DFT results

Crystal; Symmetry; System; Theory; Area fraction of {1 1 10} facets in the Wulff shape [%]
ordered Hg0.8Cd0.2Te0.2S0.8; No. 119; face: (1 1 10); r²SCAN+rVV10; 24.5